Computed values

At the r2SCAN level, Ti7Al4Bi2 (space group P21/m, no. 11) (remark: the magnetic order is undecided) shows a site magnetic moment (max.) of 0.85 Bohr magnetons, a saturation magnetisation μ_0M_s of 0.00 T and a magnitude of the spin polarization at the Fermi level of 0.00 %.
At the r2SCAN level, Ba4Y2Cu5FeO14 (space group Cmmm) shows a site magnetic moment (max.) of 2.51 Bohr magnetons, a saturation magnetisation μ_0M_s of 0.00 T, a magnitude of the spin polarization at the Fermi level of 0.00 % and a ferromagnetic stabilization energy relative to the lowest competing magnetic order of -128 meV per magnetic atom.
According to r2SCAN+U, MnTi3GeO10 (space group C2/m, no. 12) has a site magnetic moment (max.) of 2.60 Bohr magnetons, a saturation magnetisation μ_0M_s of 0.00 T and a ferromagnetic stabilization energy relative to the lowest competing magnetic order of -14 meV per magnetic atom.
According to r2SCAN+U+rVV10, Cu2TaO4 (space group P-1, no. 2) has a site magnetic moment (max.) of 0.68 Bohr magnetons, a saturation magnetisation μ_0M_s of 0.00 T and a ferromagnetic stabilization energy relative to the lowest competing magnetic order of -7 meV per magnetic atom.
At the r2SCAN level, Sc37Si30S7 (space group C2/m) (remark: the magnetic order is undecided) shows a site magnetic moment (max.) of 0.36 Bohr magnetons, a saturation magnetisation μ_0M_s of 0.00 T, a magnitude of the spin polarization at the Fermi level of 0.00 % and a ferromagnetic stabilization energy relative to the lowest competing magnetic order of -3 meV per magnetic atom.
According to SCAN, NbMnSi (space group P-62m, no. 189) has a site magnetic moment (max.) of 2.73 Bohr magnetons, a saturation magnetisation μ_0M_s of 0.00 T, a magnitude of the spin polarization at the Fermi level of 0.00 % and a ferromagnetic stabilization energy relative to the lowest competing magnetic order of -98 meV per magnetic atom.
According to r2SCAN, Fe4GeSiB2 (space group I4/mcm, no. 140) has a site magnetic moment (max.) of 1.59 Bohr magnetons, a saturation magnetisation μ_0M_s of 0.00 T, a magnitude of the spin polarization at the Fermi level of 0.00 % and a ferromagnetic stabilization energy relative to the lowest competing magnetic order of -35.6 meV per magnetic atom.
According to r2SCAN+U, Bi2Ni6O9 (space group P-3, no. 147) has a site magnetic moment (max.) of 1.67 Bohr magnetons, a saturation magnetisation μ_0M_s of 0.00 T and a ferromagnetic stabilization energy relative to the lowest competing magnetic order of -51 meV per magnetic atom.